Simulation summary

Compound	Symmetry	System	Method	Result
α-HgS	-	N atom occupying a S lattice site, at the chemical potential limit most favorable to the defect	r2SCAN+rVV10 with HSE06 band edges	midgap formation energy 3.95 eV
PdO₂	Pnnm	(110)-oriented surface, O-terminated, with O and 2 Pd beneath, from the bulk band edges	hybrid DFT (HSE06)	CBM depth below vacuum 7.49 eV